CdGePSb [I2_12_12_1] by PET-OMat-S (machine-learned potential) => volume per atom 27.7 A^3/atom
Mn2STe [Pmc2_1] by vdW-DF-C09 => formation energy per atom -0.07 eV/atom